Simulation summary

With r2SCAN+rVV10, we obtain for a lone Al adatom on 3% biaxially compressed Mo(110) a nearest Mo neighbor distance at the minimum-energy binding site of 2.55 Å, a zad − z_top(clean) at the lowest-energy site of 1.99 Å, a q_Bader at the most stable adsorption site of 0.62 e and an absolute value of the Hirshfeld-projected spin moment on the adatom, most stable site of 0.00 μ_B.